HSE06 hybrid DFT predicts that the point defect Mo_C in cubic diamond (carbon) (net spin 0 μB at charge +2 and 1 μB at charge +1) (remark: such values missed their lab check) has an emission width at 0 K (electron capture at charge +2) of 0.18 eV. rev-vdW-DF2 on r2SCAN+rVV10 geometries predicts that one W atom on free-standing graphene with a six-atom hole (one ring) whose 6 rim atoms are replaced by N (remark: the same calculation in r2SCAN+rVV10 missed its lab check) has a binding energy (at its deepest site, against the free atom, positive if bound) of 6.03 eV and an energy relative to an adatom on the pristine sheet (at its deepest site) of -5.36 eV. r2SCAN-D4/SMD//B3LYP-D4 gives the cleavage of the Ge–Sn bond by aqueous OH⁻ in the GeF3-SnH3 cluster model of GeSn (3 further explicit waters, etchant at 1 mol/L, associative path) (remark: this method missed its lab check) a Gibbs energy barrier at 25 °C (largest rise from the reactants or any minimum reached first) of 88.3 kJ/mol and a log10 of the Eyring rate per bond in s⁻¹ (25 °C, 1 mol/L of etchant) of -2.7. optB86b-vdW on r2SCAN geometries gives Co in solid solution in molybdenum mononitride (MoN) [Pnma] (rich limits set by the pure elements or spontaneous vacancies, ignoring other compounds) (remark: the same calculation in r2SCAN missed its lab check; the perfect host can distort, which makes this less sure; this route is in doubt) an equilibrium activation energy of diffusion by Mo vacancies, from its most stable site (Mo-rich) of 3.34 eV and an equilibrium activation energy of diffusion by Mo vacancies, from its most stable site (N-rich) of 2.27 eV. rev-vdW-DF2 gives the breakup of a C6 chain into CCCCC and atomic carbon (all adsorbed) on the (111) face of iridium (chain-C6: a chain of bare carbon atoms) (remark: this method missed its lab check) an activation barrier from the adsorbed reactant of 1.43 eV. DFT (PBEsol) gives polar orthorhombic (Pca21) HfO2 with La on 12.5% of the cation sites, Ti on 6.25% of the cation sites and compensating vacancies on 3.12% of the O sites (stress-free, one quasi-random Hf26La4Ti2O62 cell, lowest unconstrained path found for polarization reversal in 32 formula units) (remark: not checked against measurements; the polar phase is strongly distorted; its saddle is one of uniform reversal) a switching barrier of 17.2 meV per formula unit. HSE06 ΔSCF on r2SCAN geometries gives a Ga atom (with a share of the trapped electrons; neighbours O at 1.84, 1.86 and 1.89 Å; nearest metal In at 2.67 Å; 4.7 Å from the defect) at interstitial H (charge -1; as a hydroxyl; nearest metals Ga at 2.4 Å, In at 2.5 Å, Ga at 3.0 Å, In at 3.3 Å and Ga at 3.3 Å) in a-In–Ga–Zn–O with cation ratio In:Ga:Zn = 1:2:1 (remark: not checked against measurements; a learned potential made the glass; metals trap two of the electrons, and in HSE06 such forms are almost never as stable as charge +1; includes a lasting rearrangement of the glass; without the cell's charged background, about 0.2 eV higher per unit of positive charge) a core-level Ga 2p binding-energy shift (relative to its element's mean in the defect-free film) of -0.17 eV. ωB97M-V//ωB97X-D3(BJ) gives the gas-phase abstraction RhCl(PF3)2 + CH3 → Rh(PF3)2 + CH3Cl a Eckart tunneling factor at the highest transition state (100 °C) of 1.3, a Eckart tunneling factor at the highest transition state (200 °C) of 1.2, a Eckart tunneling factor at the highest transition state (300 °C) of 1.1 and a Eckart tunneling factor at the highest transition state (400 °C) of 1.1. PBE0-D3(BJ)/SMD//B3LYP-D4 gives Si–N bond scission in Si(CH2SiH3)(OH)2-NHSiH3, a molecular model of SiCN, via acidic hydrolysis with H3O⁺ in water (3 further explicit waters, etchant at 1 mol/L, associative path) (remark: this method missed its lab check) a Gibbs energy of the reactant complex relative to the separated reactants (25 °C) of 16.4 kJ/mol, a Gibbs energy of the first transition state relative to the separated reactants (Si-O forms, 25 °C) of 42.9 kJ/mol, a Gibbs energy of the intermediate relative to the separated reactants (adduct, 25 °C) of 31.9 kJ/mol, a Gibbs energy of the second transition state relative to the separated reactants (Si-N breaks and H transfer, 25 °C) of 42.0 kJ/mol and a Gibbs energy of the product complex relative to the separated reactants (25 °C) of -29.1 kJ/mol. B3LYP-D4/C-PCM with no outer waters gives [ZnF2(H2O)4]⁰(aq) (octahedral, singlet) a bond length from Zn to F of 1.942 Å, a shortest bond length from Zn to water of 2.219 Å and a longest bond length from Zn to water of 2.233 Å. r2SCAN+rVV10 predicts that the reaction O-H* + MoCl5 → O-MoCl4* + HCl at a full inhibitor layer of aniline (bound by aniline + OH* → C6H6N* + H2O; 4.2 per nm²) on amorphous HfO2 with 6.7 OH per nm² (1.19 nm² cell) (remark: not checked against measurements; one patch of a glass that a learned potential made; the adsorbed precursor is ionized, so this holds only at about one per cell) has an activation barrier (from the adsorbed state) of 2.56 eV. optB88-vdW on rev-vdW-DF2 geometries predicts that an ordered monolayer of the thiol C18H38S (R-SH → RS* + ½ H2, R = octadecyl) on adsorbate-free Rh(111) surface (4.02 molecules per nm², 1 per cell) (remark: this kind of calculation missed its lab check; such changes were mostly too negative; noisy by about 0.05 eV) has a change in work function on coating of -1.59 eV. rev-vdW-DF2 predicts that CH3CHNCH3 adsorbed on Al-terminated θ-CuAl2(001) has a shortest bond from adsorbate C to surface Al of 2.04 Å, a shortest bond from adsorbate N to surface Al of 1.99 Å, a C-C bond length within the adsorbate of 1.53 Å and a longest C-N bond length within the adsorbate of 1.51 Å. ωB97M-V//ωB97X-D3(BJ) predicts that the gas-phase dissociative electron attachment e⁻ + Mg(OH)(OMe) → Mg(OH)⁻ + OCH3 (remark: not checked against measurements) has a thermochemical threshold energy at 0 K of 2.87 eV. B2GP-PLYP-D3(BJ)//ωB97X-D3(BJ) gives the gas-phase dissociative electron attachment e⁻ + MoO2(OMe)2 → MoO(OMe)2⁻ + O (remark: not checked against measurements) a thermochemical threshold energy at 0 K of 5.89 eV. ωB97M-V//ωB97X-D3(BJ) gives the gas-phase dissociative ionization e⁻ + W(vinyl)Cl5 → WCl5 + C2H3⁺ + 2 e⁻ (remark: not checked against measurements; far from the other functionals) a thermochemical threshold energy at 0 K of 9.68 eV. RPBE on rescaled rev-vdW-DF2 geometries gives a substitutional Sb impurity at a lattice site 2.5 Å beneath the (110) surface of Cu (remark: the same calculation in rev-vdW-DF2 missed its lab check on pure metals) a substitution energy (Sb taken from gaseous SbH3 minus 3/2 H2, Cu returned to solid Cu) of -0.33 eV and a segregation energy (from the like site 3.7 Å deep, negative if this site is favored) of 0.06 eV. r2SCAN on r2SCAN+rVV10 geometries predicts that a free-standing (111) film of 5 cation layers cut from polar orthorhombic (Pca21) Hf0.5Zr0.5O2 (polar axis c, Hf and Zr in alternate planes, with 4 HF taken up on each face per 45 Å² cell) (remark: not checked against measurements; includes the effect of the field from its faces' net charge) has an excess energy per surface area (mean of both faces, relative to the crystal and free HF at 0 K) of -0.892 J/m², an energy relative to the bulk monoclinic (P21/c) phase and free HF at 0 K of -198.2 meV per cation and an energy change from the bare film (per HF taken up, negative if favorable) of -1.633 eV. rev-vdW-DF2//r2SCAN+rVV10 predicts that the removal of one surface atom as SiF(g) on Si(110), with one H on each top Si atom, after replacing 9.6 H per nm² by F (1.25 nm² cell) (remark: not checked against measurements; an upper bound) has a removal energy (at the easiest site found, with any ligands taken from the surface) of 4.91 eV. r2SCAN+rVV10 gives the ligand transfer F* + AlCl(CH3)2 → Cl* + AlF(CH3)2, which hands Cl to a top Al atom (originally bonded to 2 O and 2 F) on fluorinated (0001)-oriented alpha-phase Al2O3, fluorine areal density 10.2×10¹⁴ cm⁻² (1.37 nm² cell) (remark: the starting site has a lower form) a Bader charge of the reacting F atom at the transition state of -0.93 e and a Bader charge of the reacting Cl atom at the transition state of -0.81 e. r2SCAN meta-GGA gives O interstitial in amorphous In-Ga-Zn-O (In:Ga:Zn = 2:3:1) (at a site where it rests at charge 0 as a peroxide ion, with O bonded to Ga at 1.93 Å, Ga at 1.96 Å, and O bonded to Ga at 2.00 Å, Ga at 2.07 Å) (remark: a learned potential made the glass; not checked against measurements, and a related check on crystals missed; a single hole may be bound too weakly; one site in one model; includes a lasting rearrangement of the glass) an effective correlation energy U of -0.67 eV. rev-vdW-DF2//r2SCAN+rVV10 predicts that the reaction HBr(g) → HBr(surface, split or whole) on InGaZnO4 (amorphous, initially bare) after HBr adsorption to a surface coverage of 3.4 per square nanometer (1.16 nm² cell) (remark: not checked against measurements; a rebuilt layer, which a real surface needn't reach; one patch of a glass that a learned potential made) has a mean reaction energy (from zero up to this coverage) of -2.28 eV and a mean reaction energy (from 1.7 per nm² up to this coverage) of -2.28 eV. HSE06 on r2SCAN+rVV10 geometries predicts that a periodic (100) heterostructure of rutile-structured TiO2 and SnO2 (2 and 2 cation planes in turn, stress-free, space group Pc) (remark: not checked against measurements) has a theoretical band gap of 3.76 eV. r2SCAN meta-GGA gives an O atom (bonded to 3 In; 3.17 Å from the defect) at an O vacancy (charge 0; the missing O was bonded to 3 In; nearest metals In at 1.6 Å, In at 2.0 Å, In at 2.3 Å, In at 3.6 Å and In at 3.6 Å) in amorphous indium-zinc oxide (2:1 In:Zn) (remark: not checked against measurements; a learned potential made the glass; it may ionize in a larger cell; with the core hole its sign may differ) an initial-state O 1s binding-energy shift (relative to its element's mean in the defect-free film) of -0.25 eV and an initial-state O 1s binding-energy shift (relative to the same atom without the defect) of 0.15 eV.